First-principles data

Task: estimate the TASK result for Mg on Zn's site near the interface of amorphous Al2O3 on amorphous InGaZn4O7 (2.4 Å into the amorphous InGaZn4O7 from interface 1) (remark: one site in one model; shallow levels aren't counted).
Answer: stable charge across the gap of amorphous InGaZn4O7 0.00 e

Q: What does TASK give for substitutional Al on an Zn site near the amorphous HfO$_{2}$/amorphous InGaZn$_{4}$O$_{7}$ interface (6.8 Å into the a-InGaZn$_{4}$O$_{7}$ from interface 1) (remark: one site in one model; shallow levels aren't counted)?
A: The stable charge across the gap of amorphous InGaZn4O7 is 1 e.